Calculated properties

anti-CdI2-type Ti2O (P-3m1); r²SCAN; F_vib(50 K): 58 meV per atom; F_vib(100 K): 57 meV per atom; F_vib(200 K): 50 meV per atom; F_vib(298 K): 34 meV per atom; F_vib(600 K): -51 meV per atom; F_vib(1000 K): -222 meV per atom
CsAuSe3 (No. 15); r2SCAN+rVV10; F_vib(50 K): 17 meV per atom; F_vib(100 K): 8 meV per atom; F_vib(200 K): -26 meV per atom; F_vib(298 K): -71 meV per atom; F_vib(600 K): -252 meV per atom; F_vib(1000 K): -554 meV per atom
Tl6SeI4 (No. 128); r2SCAN+rVV10; F_vib(50 K): 6 meV per atom; F_vib(100 K): -8 meV per atom; F_vib(200 K): -53 meV per atom; F_vib(298 K): -110 meV per atom; F_vib(600 K): -331 meV per atom; F_vib(1000 K): -684 meV per atom
B2 RuGa; r²SCAN; F_vib(50 K): 31 meV per atom; F_vib(100 K): 28 meV per atom; F_vib(200 K): 10 meV per atom; F_vib(298 K): -19 meV per atom; F_vib(600 K): -151 meV per atom; F_vib(1000 K): -384 meV per atom
orthorhombic KBF4; r²SCAN; F_vib(50 K): 74 meV per atom; F_vib(100 K): 70 meV per atom; F_vib(200 K): 55 meV per atom; F_vib(298 K): 32 meV per atom; F_vib(600 K): -72 meV per atom; F_vib(1000 K): -264 meV per atom
Pr3WO6Cl3 (No. 176); r²SCAN; F_vib(50 K): 55 meV per atom; F_vib(100 K): 53 meV per atom; F_vib(200 K): 40 meV per atom; F_vib(298 K): 19 meV per atom; F_vib(600 K): -83 meV per atom; F_vib(1000 K): -275 meV per atom
SrBi2Se4 (No. 166); r2SCAN+rVV10; F_vib(50 K): 19 meV per atom; F_vib(100 K): 12 meV per atom; F_vib(200 K): -17 meV per atom; F_vib(298 K): -57 meV per atom; F_vib(600 K): -225 meV per atom; F_vib(1000 K): -507 meV per atom
rhombohedral graphite (C) (R-3m); r2SCAN+rVV10; F_vib(50 K): 174 meV per atom; F_vib(100 K): 174 meV per atom; F_vib(200 K): 172 meV per atom; F_vib(298 K): 168 meV per atom; F_vib(600 K): 136 meV per atom; F_vib(1000 K): 56 meV per atom
WAl12 (No. 204); r²SCAN; F_vib(50 K): 44 meV per atom; F_vib(100 K): 42 meV per atom; F_vib(200 K): 31 meV per atom; F_vib(298 K): 10 meV per atom; F_vib(600 K): -96 meV per atom; F_vib(1000 K): -294 meV per atom
SnSiP3 (No. 62); r²SCAN; F_vib(50 K): 46 meV per atom; F_vib(100 K): 43 meV per atom; F_vib(200 K): 29 meV per atom; F_vib(298 K): 5 meV per atom; F_vib(600 K): -107 meV per atom; F_vib(1000 K): -314 meV per atom
MgFeF5 (No. 14); r2SCAN+U; F_vib(50 K): 55 meV per atom; F_vib(100 K): 54 meV per atom; F_vib(200 K): 43 meV per atom; F_vib(298 K): 24 meV per atom; F_vib(600 K): -72 meV per atom; F_vib(1000 K): -257 meV per atom
BaCo2V2O8 (No. 142); r2SCAN+U; F_vib(50 K): 68 meV per atom; F_vib(100 K): 66 meV per atom; F_vib(200 K): 56 meV per atom; F_vib(298 K): 39 meV per atom; F_vib(600 K): -50 meV per atom; F_vib(1000 K): -222 meV per atom
Na3InCl6 (No. 163); r2SCAN+rVV10; F_vib(50 K): 28 meV per atom; F_vib(100 K): 23 meV per atom; F_vib(200 K): 2 meV per atom; F_vib(298 K): -31 meV per atom; F_vib(600 K): -173 meV per atom; F_vib(1000 K): -422 meV per atom
BiSe2 (C2/m); r2SCAN+rVV10; F_vib(50 K): 19 meV per atom; F_vib(100 K): 11 meV per atom; F_vib(200 K): -18 meV per atom; F_vib(298 K): -59 meV per atom; F_vib(600 K): -230 meV per atom; F_vib(1000 K): -515 meV per atom
Co2Al9 (No. 14); r²SCAN; F_vib(50 K): 47 meV per atom; F_vib(100 K): 46 meV per atom; F_vib(200 K): 35 meV per atom; F_vib(298 K): 16 meV per atom; F_vib(600 K): -85 meV per atom; F_vib(1000 K): -276 meV per atom
Ba2Cu2NiF12 (P-1); r2SCAN+U; F_vib(50 K): 48 meV per atom; F_vib(100 K): 46 meV per atom; F_vib(200 K): 33 meV per atom; F_vib(298 K): 11 meV per atom; F_vib(600 K): -96 meV per atom; F_vib(1000 K): -295 meV per atom
Ba2MnNbO6 (No. 139); r2SCAN+U; F_vib(50 K): 56 meV per atom; F_vib(100 K): 54 meV per atom; F_vib(200 K): 43 meV per atom; F_vib(298 K): 24 meV per atom; F_vib(600 K): -73 meV per atom; F_vib(1000 K): -259 meV per atom
NZP-type BaTi4(PO4)6; r²SCAN; F_vib(50 K): 92 meV per atom; F_vib(100 K): 91 meV per atom; F_vib(200 K): 83 meV per atom; F_vib(298 K): 70 meV per atom; F_vib(600 K): -2 meV per atom; F_vib(1000 K): -150 meV per atom
C5H10N2O (No. 9); r2SCAN+rVV10; F_vib(50 K): 231 meV per atom; F_vib(100 K): 230 meV per atom; F_vib(200 K): 224 meV per atom; F_vib(298 K): 215 meV per atom; F_vib(600 K): 171 meV per atom; F_vib(1000 K): 78 meV per atom
SrRuO4 (No. 88); r²SCAN; F_vib(50 K): 60 meV per atom; F_vib(100 K): 57 meV per atom; F_vib(200 K): 43 meV per atom; F_vib(298 K): 21 meV per atom; F_vib(600 K): -84 meV per atom; F_vib(1000 K): -279 meV per atom
NaMnP (No. 129); r²SCAN; F_vib(50 K): 36 meV per atom; F_vib(100 K): 33 meV per atom; F_vib(200 K): 18 meV per atom; F_vib(298 K): -7 meV per atom; F_vib(600 K): -128 meV per atom; F_vib(1000 K): -348 meV per atom
KCdSb (No. 129); r2SCAN+rVV10; F_vib(50 K): 16 meV per atom; F_vib(100 K): 9 meV per atom; F_vib(200 K): -22 meV per atom; F_vib(298 K): -64 meV per atom; F_vib(600 K): -239 meV per atom; F_vib(1000 K): -531 meV per atom
Ba6HfO8 (No. 225); r²SCAN; F_vib(50 K): 38 meV per atom; F_vib(100 K): 34 meV per atom; F_vib(200 K): 16 meV per atom; F_vib(298 K): -12 meV per atom; F_vib(600 K): -139 meV per atom; F_vib(1000 K): -367 meV per atom
MnCrGeO6 (No. 102); r2SCAN+U; F_vib(50 K): 81 meV per atom; F_vib(100 K): 81 meV per atom; F_vib(200 K): 76 meV per atom; F_vib(298 K): 65 meV per atom; F_vib(600 K): -1 meV per atom; F_vib(1000 K): -142 meV per atom